{"compound": "gaseous GaCl(NEtMe)", "system": "name: chloro(ethylmethylamido)gallium", "method": "binary-encounter-Bethe (BEB) theory on G0W0 levels//ωB97X-D3(BJ)", "remark": "not checked against measurements", "total electron-impact ionization cross section at 10 eV [Å²]": 0.364, "total electron-impact ionization cross section at 12 eV [Å²]": 1.01, "total electron-impact ionization cross section at 15 eV [Å²]": 3.01, "total electron-impact ionization cross section at 20 eV [Å²]": 7.05, "total electron-impact ionization cross section at 30 eV [Å²]": 12.6, "total electron-impact ionization cross section at 50 eV [Å²]": 17.0}
{"compound": "gaseous PtCl2(PMe3)", "system": "name: dichloro(trimethylphosphine)platinum", "method": "binary-encounter-Bethe (BEB) theory on G0W0 levels//ωB97X-D3(BJ)", "remark": "not checked against measurements", "total electron-impact ionization cross section at 10 eV [Å²]": 0.496, "total electron-impact ionization cross section at 12 eV [Å²]": 1.99, "total electron-impact ionization cross section at 15 eV [Å²]": 5.39, "total electron-impact ionization cross section at 20 eV [Å²]": 11.7, "total electron-impact ionization cross section at 30 eV [Å²]": 20.2, "total electron-impact ionization cross section at 50 eV [Å²]": 26.6}
{"compound": "gaseous AsHI", "system": "name: hydridoiodoarsenic", "method": "binary-encounter-Bethe (BEB) theory on G0W0 levels//ωB97X-D3(BJ)", "remark": "not checked against measurements", "total electron-impact ionization cross section at 10 eV [Å²]": 0.253, "total electron-impact ionization cross section at 12 eV [Å²]": 1.35, "total electron-impact ionization cross section at 15 eV [Å²]": 3.43, "total electron-impact ionization cross section at 20 eV [Å²]": 6.07, "total electron-impact ionization cross section at 30 eV [Å²]": 9.04, "total electron-impact ionization cross section at 50 eV [Å²]": 10.5}
{"compound": "gaseous Sn(NHMe)4", "system": "name: tetrakis(methylamido)tin", "method": "binary-encounter-Bethe (BEB) theory on G0W0 levels//ωB97X-D3(BJ)", "remark": "not checked against measurements", "total electron-impact ionization cross section at 10 eV [Å²]": 0.668, "total electron-impact ionization cross section at 12 eV [Å²]": 1.95, "total electron-impact ionization cross section at 15 eV [Å²]": 4.64, "total electron-impact ionization cross section at 20 eV [Å²]": 10.7, "total electron-impact ionization cross section at 30 eV [Å²]": 19.2, "total electron-impact ionization cross section at 50 eV [Å²]": 26.1}
{"compound": "gaseous SiMe2", "system": "name: dimethylsilicon", "method": "binary-encounter-Bethe (BEB) theory on G0W0 levels//ωB97X-D3(BJ)", "remark": "not checked against measurements", "total electron-impact ionization cross section at 10 eV [Å²]": 0.477, "total electron-impact ionization cross section at 12 eV [Å²]": 1.12, "total electron-impact ionization cross section at 15 eV [Å²]": 2.28, "total electron-impact ionization cross section at 20 eV [Å²]": 4.88, "total electron-impact ionization cross section at 30 eV [Å²]": 8.17, "total electron-impact ionization cross section at 50 eV [Å²]": 10.4}
{"compound": "gaseous AlMe3(OH2)", "system": "name: aquatrimethylaluminium", "method": "binary-encounter-Bethe (BEB) theory on G0W0 levels//ωB97X-D3(BJ)", "remark": "not checked against measurements", "total electron-impact ionization cross section at 10 eV [Å²]": 0.153, "total electron-impact ionization cross section at 12 eV [Å²]": 0.812, "total electron-impact ionization cross section at 15 eV [Å²]": 2.77, "total electron-impact ionization cross section at 20 eV [Å²]": 6.53, "total electron-impact ionization cross section at 30 eV [Å²]": 11.7, "total electron-impact ionization cross section at 50 eV [Å²]": 15.5}
{"compound": "gaseous RhI", "system": "name: rhodium monoiodide", "method": "binary-encounter-Bethe (BEB) theory on G0W0 levels//ωB97X-D3(BJ)", "remark": "not checked against measurements", "total electron-impact ionization cross section at 10 eV [Å²]": 0.744, "total electron-impact ionization cross section at 12 eV [Å²]": 2.23, "total electron-impact ionization cross section at 15 eV [Å²]": 4.57, "total electron-impact ionization cross section at 20 eV [Å²]": 7.41, "total electron-impact ionization cross section at 30 eV [Å²]": 10.7, "total electron-impact ionization cross section at 50 eV [Å²]": 12.6}
{"compound": "gaseous MoCl5(NiPr2)", "system": "name: pentachloro(diisopropylamido)molybdenum", "method": "binary-encounter-Bethe (BEB) theory on G0W0 levels//ωB97X-D3(BJ)", "remark": "not checked against measurements; spin-contaminated", "total electron-impact ionization cross section at 10 eV [Å²]": 0.0673, "total electron-impact ionization cross section at 12 eV [Å²]": 1.34, "total electron-impact ionization cross section at 15 eV [Å²]": 6.19, "total electron-impact ionization cross section at 20 eV [Å²]": 16.2, "total electron-impact ionization cross section at 30 eV [Å²]": 29.8, "total electron-impact ionization cross section at 50 eV [Å²]": 40.4}
{"compound": "gaseous MgCl(OiPr)", "system": "name: chloro(isopropoxo)magnesium", "method": "binary-encounter-Bethe (BEB) theory on G0W0 levels//ωB97X-D3(BJ)", "remark": "not checked against measurements", "total electron-impact ionization cross section at 10 eV [Å²]": 0.00311, "total electron-impact ionization cross section at 12 eV [Å²]": 0.482, "total electron-impact ionization cross section at 15 eV [Å²]": 2.45, "total electron-impact ionization cross section at 20 eV [Å²]": 6.38, "total electron-impact ionization cross section at 30 eV [Å²]": 11.7, "total electron-impact ionization cross section at 50 eV [Å²]": 16.0}
{"compound": "gaseous AsCl2(SMe)", "system": "name: dichloro(methanethiolato)arsine", "method": "binary-encounter-Bethe (BEB) theory on G0W0 levels//ωB97X-D3(BJ)", "remark": "not checked against measurements", "total electron-impact ionization cross section at 10 eV [Å²]": 0.0373, "total electron-impact ionization cross section at 12 eV [Å²]": 0.785, "total electron-impact ionization cross section at 15 eV [Å²]": 3.18, "total electron-impact ionization cross section at 20 eV [Å²]": 7.53, "total electron-impact ionization cross section at 30 eV [Å²]": 13.2, "total electron-impact ionization cross section at 50 eV [Å²]": 17.3}
{"compound": "gaseous AsH(vinyl)", "system": "name: hydrido(vinyl)arsenic", "method": "binary-encounter-Bethe (BEB) theory on G0W0 levels//ωB97X-D3(BJ)", "remark": "not checked against measurements", "total electron-impact ionization cross section at 10 eV [Å²]": 0.253, "total electron-impact ionization cross section at 12 eV [Å²]": 0.919, "total electron-impact ionization cross section at 15 eV [Å²]": 2.36, "total electron-impact ionization cross section at 20 eV [Å²]": 4.63, "total electron-impact ionization cross section at 30 eV [Å²]": 7.70, "total electron-impact ionization cross section at 50 eV [Å²]": 9.74}
{"compound": "gaseous ZnBr", "system": "name: zinc monobromide", "method": "binary-encounter-Bethe (BEB) theory on G0W0 levels//ωB97X-D3(BJ)", "remark": "not checked against measurements", "total electron-impact ionization cross section at 10 eV [Å²]": 0.161, "total electron-impact ionization cross section at 12 eV [Å²]": 0.869, "total electron-impact ionization cross section at 15 eV [Å²]": 2.28, "total electron-impact ionization cross section at 20 eV [Å²]": 4.10, "total electron-impact ionization cross section at 30 eV [Å²]": 6.32, "total electron-impact ionization cross section at 50 eV [Å²]": 7.78}
{"compound": "gaseous AlH(CF3)", "system": "name: hydrido(trifluoromethyl)aluminium", "method": "binary-encounter-Bethe (BEB) theory on G0W0 levels//ωB97X-D3(BJ)", "remark": "not checked against measurements", "total electron-impact ionization cross section at 10 eV [Å²]": 0.139, "total electron-impact ionization cross section at 12 eV [Å²]": 0.412, "total electron-impact ionization cross section at 15 eV [Å²]": 0.987, "total electron-impact ionization cross section at 20 eV [Å²]": 2.46, "total electron-impact ionization cross section at 30 eV [Å²]": 5.07, "total electron-impact ionization cross section at 50 eV [Å²]": 7.47}
{"compound": "gaseous Ni(allyl)(hfac)", "system": "name: (allyl)(hexafluoroacetylacetonato)nickel", "method": "binary-encounter-Bethe (BEB) theory on Hartree-Fock orbitals with an ωB97M-V threshold", "remark": "not checked against measurements; its ionization threshold is unsure", "total electron-impact ionization cross section at 10 eV [Å²]": 0.201, "total electron-impact ionization cross section at 12 eV [Å²]": 0.728, "total electron-impact ionization cross section at 15 eV [Å²]": 1.80, "total electron-impact ionization cross section at 20 eV [Å²]": 4.55, "total electron-impact ionization cross section at 30 eV [Å²]": 11.3, "total electron-impact ionization cross section at 50 eV [Å²]": 19.2}
{"compound": "gaseous HfCl3(NEtMe)", "system": "name: trichloro(ethylmethylamido)hafnium", "method": "binary-encounter-Bethe (BEB) theory on G0W0 levels//ωB97X-D3(BJ)", "remark": "not checked against measurements", "total electron-impact ionization cross section at 10 eV [Å²]": 0.0788, "total electron-impact ionization cross section at 12 eV [Å²]": 0.443, "total electron-impact ionization cross section at 15 eV [Å²]": 3.41, "total electron-impact ionization cross section at 20 eV [Å²]": 9.42, "total electron-impact ionization cross section at 30 eV [Å²]": 17.6, "total electron-impact ionization cross section at 50 eV [Å²]": 24.0}
{"compound": "gaseous MoI3", "system": "name: molybdenum triiodide", "method": "binary-encounter-Bethe (BEB) theory on Hartree-Fock orbitals with an ωB97M-V threshold", "remark": "not checked against measurements; its ionization threshold is unsure", "total electron-impact ionization cross section at 10 eV [Å²]": 0.367, "total electron-impact ionization cross section at 12 eV [Å²]": 1.87}
{"compound": "gaseous Ga(CF3)2", "system": "name: bis(trifluoromethyl)gallium", "method": "binary-encounter-Bethe (BEB) theory on G0W0 levels//ωB97X-D3(BJ)", "remark": "not checked against measurements", "total electron-impact ionization cross section at 10 eV [Å²]": 0.0487, "total electron-impact ionization cross section at 12 eV [Å²]": 0.225, "total electron-impact ionization cross section at 15 eV [Å²]": 0.619, "total electron-impact ionization cross section at 20 eV [Å²]": 2.19, "total electron-impact ionization cross section at 30 eV [Å²]": 5.99, "total electron-impact ionization cross section at 50 eV [Å²]": 10.3}
{"compound": "gaseous Ge(OH)3", "system": "name: trihydroxogermanium", "method": "binary-encounter-Bethe (BEB) theory on G0W0 levels//ωB97X-D3(BJ)", "remark": "not checked against measurements", "total electron-impact ionization cross section at 10 eV [Å²]": 0.0639, "total electron-impact ionization cross section at 12 eV [Å²]": 0.212, "total electron-impact ionization cross section at 15 eV [Å²]": 1.02, "total electron-impact ionization cross section at 20 eV [Å²]": 2.84, "total electron-impact ionization cross section at 30 eV [Å²]": 5.65, "total electron-impact ionization cross section at 50 eV [Å²]": 8.28}
{"compound": "gaseous POBr2", "system": "name: dibromooxophosphorus", "method": "binary-encounter-Bethe (BEB) theory on G0W0 levels//ωB97X-D3(BJ)", "remark": "not checked against measurements", "total electron-impact ionization cross section at 10 eV [Å²]": 0.00991, "total electron-impact ionization cross section at 12 eV [Å²]": 0.298, "total electron-impact ionization cross section at 15 eV [Å²]": 1.96, "total electron-impact ionization cross section at 20 eV [Å²]": 4.98, "total electron-impact ionization cross section at 30 eV [Å²]": 8.95, "total electron-impact ionization cross section at 50 eV [Å²]": 12.0}
{"compound": "gaseous SiMe3(NH2)", "system": "name: aminotrimethylsilane", "method": "binary-encounter-Bethe (BEB) theory on G0W0 levels//ωB97X-D3(BJ)", "remark": "not checked against measurements", "total electron-impact ionization cross section at 10 eV [Å²]": 0.0614, "total electron-impact ionization cross section at 12 eV [Å²]": 0.527, "total electron-impact ionization cross section at 15 eV [Å²]": 2.09, "total electron-impact ionization cross section at 20 eV [Å²]": 5.88, "total electron-impact ionization cross section at 30 eV [Å²]": 11.2, "total electron-impact ionization cross section at 50 eV [Å²]": 15.3}
{"compound": "gaseous WF4Cl", "system": "name: chlorotetrafluorotungsten", "method": "binary-encounter-Bethe (BEB) theory on G0W0 levels//ωB97X-D3(BJ)", "remark": "not checked against measurements", "total electron-impact ionization cross section at 10 eV [Å²]": 0.0390, "total electron-impact ionization cross section at 12 eV [Å²]": 0.142, "total electron-impact ionization cross section at 15 eV [Å²]": 0.526, "total electron-impact ionization cross section at 20 eV [Å²]": 2.52, "total electron-impact ionization cross section at 30 eV [Å²]": 6.23, "total electron-impact ionization cross section at 50 eV [Å²]": 9.94}
{"compound": "gaseous GaMe3(OMe2)", "system": "name: (dimethyl ether)trimethylgallium", "method": "binary-encounter-Bethe (BEB) theory on G0W0 levels//ωB97X-D3(BJ)", "remark": "not checked against measurements", "total electron-impact ionization cross section at 10 eV [Å²]": 0.252, "total electron-impact ionization cross section at 12 eV [Å²]": 0.904, "total electron-impact ionization cross section at 15 eV [Å²]": 2.98, "total electron-impact ionization cross section at 20 eV [Å²]": 7.65, "total electron-impact ionization cross section at 30 eV [Å²]": 14.5, "total electron-impact ionization cross section at 50 eV [Å²]": 20.0}
{"compound": "gaseous WCl3", "system": "name: tungsten trichloride", "method": "binary-encounter-Bethe (BEB) theory on G0W0 levels//ωB97X-D3(BJ)", "remark": "not checked against measurements", "total electron-impact ionization cross section at 10 eV [Å²]": 0.246, "total electron-impact ionization cross section at 12 eV [Å²]": 0.695, "total electron-impact ionization cross section at 15 eV [Å²]": 2.70, "total electron-impact ionization cross section at 20 eV [Å²]": 6.66, "total electron-impact ionization cross section at 30 eV [Å²]": 11.5, "total electron-impact ionization cross section at 50 eV [Å²]": 15.1}
{"compound": "gaseous GaMe2(Me-amd)", "system": "name: (N,N'-dimethylacetamidinato)dimethylgallium", "method": "binary-encounter-Bethe (BEB) theory on G0W0 levels//ωB97X-D3(BJ)", "remark": "not checked against measurements", "total electron-impact ionization cross section at 10 eV [Å²]": 0.495, "total electron-impact ionization cross section at 12 eV [Å²]": 1.47, "total electron-impact ionization cross section at 15 eV [Å²]": 3.93, "total electron-impact ionization cross section at 20 eV [Å²]": 9.58, "total electron-impact ionization cross section at 30 eV [Å²]": 17.6, "total electron-impact ionization cross section at 50 eV [Å²]": 24.1}